Computed values

| Crystal | Symmetry | System | Functional | ΔHf [eV/atom] |
|---|---|---|---|---|
| O5Tl4V | #143 | no spin | DFT (r2SCAN) | -1.41 |